Calculated properties

r²SCAN+rVV10 gives ClSe4W in P-1 a smallest selenium–selenium separation d_min of 2.32 Å, a shortest W–Se distance of 2.54 Å and a shortest Se–Cl distance of 2.55 Å.

DFT (r2SCAN) gives Ti2ZnIn2 in Cmmm a magnetic moment per atom of 0.00 μ_B/atom.

DFT (r2SCAN) predicts that AuLa4Pd7 in P-1 has a smallest palladium–palladium separation d_min of 2.76 Å, a shortest Pd–Au distance of 2.77 Å and a shortest La–Pd distance of 2.81 Å.

GW (G₀W₀@r²SCAN) gives MgNiO2 in I41/amd a calculated Eg of 4.41 eV.

hybrid DFT (HSE06) predicts that AcPaPb2S6 in R3 has a calculated Eg of 2.69 eV.

r²SCAN+rVV10 predicts that BCl3Cs in Pnnm has an abs(CQ) for B of 2.44 MHz and a highest nuclear quadrupole resonance frequency of boron of 1.22 MHz.

r²SCAN+rVV10 predicts that AsGaLa2 in Cmcm has a G-modulus of 32.3 GPa, a Young's modulus of 82.3 GPa, a Poisson's ratio of 0.27, a density of 5.98 g/cm^3, a bulk modulus B of 59.7 GPa and a universal elastic anisotropy index of 0.73.

r²SCAN+U predicts that F6Fr2KMn in I4/mmm has an energy above the ground-state hull of 0.0 meV/atom, a density of 5.68 g/cm^3 and a formation energy E_f calculated with spin–orbit coupling (SOC) of -2.987 eV/atom.

r²SCAN+SOC gives Cs2CaCe2S6 in C2/m a spin splitting of the valence band of 0.00 meV, a valence-band spin-splitting constant of 0.00 eV Å, a conduction-band spin splitting Δc of 0.00 meV and a SOC-induced spin-splitting parameter α (conduction band) of 0.00 eV Å.

DFT (r2SCAN) gives Ir2TiSi in Cmcm a D(EF) with spin-orbit interaction of 0.34 per eV per atom and a cohesive energy including spin-orbit coupling of 6.38 eV/atom.

DFT (r2SCAN) gives AuCoLa2N in P4/mmm an ε2^inter(3 eV) of 7.1 and an ε2^inter(5 eV) of 7.0.

DFT (r2SCAN) gives MoPd4Ta in Pmmm a D(EF) with spin-orbit interaction of 0.59 per eV per atom.